Simulation summary

We ran r2SCAN on tetragonal BaPtZn2Sn in I4mm, #107 and found that its absorption cross section per unit volume of a small sphere in water from 400 to 700 nm is 21 μm²/μm³ and its absorption cross section per unit volume of a small sphere in water from 700 to 1350 nm is 4.5 μm²/μm³.
When Ba4RhO2 in Cmcm is calculated with r2SCAN+rVV10, the absorption cross section per unit volume of a small sphere in water from 400 to 700 nm is 23 μm²/μm³ and the absorption cross section per unit volume of a small sphere in water from 700 to 1350 nm is 3.7 μm²/μm³.